HISS predicts that a neutral Bi-on-Te antisite (next to 2 Bi and 1 Sb) in a sheet of Bi2Sb2S3Te3 (20-atom cell) (remark: doubtful) has a total magnetization of the cell of 0.500 μ_B and a maximum local spin moment of 0.056 μ_B.